## Cd2SbAt (I-42d)
r2SCAN shifted to the HSE06 gap + spin-orbit coupling results
refractive index at 589 nm (across c): 3.40
refractive index at 589 nm (along c): 3.73

## AlGeO3 (P-31m)
r2SCAN shifted to the HSE06 gap results
refractive index at 589 nm (across c): 1.79
refractive index at 589 nm (along c): 1.85

## C10H10BiN11 (Cmc21)
r2SCAN+rVV10 shifted to the HSE06 gap results
refractive index at 589 nm (along a): 2.15
refractive index at 589 nm (along b): 1.90
refractive index at 589 nm (along c): 1.87

## C20H36N4O10 (P-1)
r2SCAN+rVV10 shifted to the HSE06 gap results
refractive index at 589 nm (at 48° from a): 1.50
refractive index at 589 nm (at 46° from c): 1.65
refractive index at 589 nm (at 39° from b): 1.73

## TlTiSn2Cl8 (P-1)
r2SCAN+U+rVV10 shifted to the HSE06 gap results
refractive index at 589 nm (at 54° from a): 2.09
refractive index at 589 nm (at 38° from b): 2.15
refractive index at 589 nm (at 32° from c): 2.22

## Ca2CuO3 (dicalcium cuprate) (Immm)
r2SCAN shifted to the HSE06 gap results
refractive index at 589 nm (along a): 1.88
refractive index at 589 nm (along b): 2.69
refractive index at 589 nm (along c): 2.03

## Ba4CoNbO8 (Cmmm)
r2SCAN+U shifted to the HSE06 gap results
refractive index at 589 nm (along a): 2.10
refractive index at 589 nm (along b): 2.25
refractive index at 589 nm (along c): 2.10

## Sr4TiMo3O12 (P2/m)
r2SCAN+U shifted to the HSE06 gap results
refractive index at 589 nm (at 41° from c): 1.23
refractive index at 589 nm (at 41° from a): 2.46
refractive index at 589 nm (along b): 2.62

## Sr2Ag(PO4)2 (C2/m)
r2SCAN shifted to the HSE06 gap results
refractive index at 589 nm (at 8° from c): 1.66
refractive index at 589 nm (nearly perpendicular to the bc plane): 1.92
refractive index at 589 nm (along b): 2.87

## Rb6Au2BrCl3 (C2/m)
r2SCAN+rVV10 shifted to the HSE06 gap results
refractive index at 589 nm (at 35° from c): 1.82
refractive index at 589 nm (at 49° from a): 1.85
refractive index at 589 nm (along b): 1.86

## Ba3Fe2Ga2Al2O12 (P21)
r2SCAN+U shifted to the HSE06 gap results
refractive index at 589 nm (along b): 1.78
refractive index at 589 nm (at 11° from c): 1.80
refractive index at 589 nm (at 40° from a): 1.80

## Ag2S2O7 (silver(I) disulfate) (C2/m)
r2SCAN shifted to the HSE06 gap results
refractive index at 589 nm (along c): 1.71
refractive index at 589 nm (along b): 1.72
refractive index at 589 nm (perpendicular to the bc plane): 1.72

## K3NaNp2S6 (C2/m)
r2SCAN+rVV10 shifted to the HSE06 gap results
refractive index at 589 nm (perpendicular to the ab plane): 2.12
refractive index at 589 nm (along b): 2.31
refractive index at 589 nm (along a): 2.38

## CuCoPu2O8 (Cmmm)
r2SCAN+U shifted to the HSE06 gap results
refractive index at 589 nm (along a): 2.52
refractive index at 589 nm (along b): 3.25
refractive index at 589 nm (along c): 2.95

## Y2OSe2 (Ibam)
r2SCAN shifted to the HSE06 gap results
refractive index at 589 nm (along a): 2.57
refractive index at 589 nm (along b): 2.84
refractive index at 589 nm (along c): 2.66

## NaGaSn2F8 (P-1)
r2SCAN shifted to the HSE06 gap results
refractive index at 589 nm (at 20° from a): 1.64
refractive index at 589 nm (at 24° from b): 1.67
refractive index at 589 nm (nearly perpendicular to the ab plane): 1.85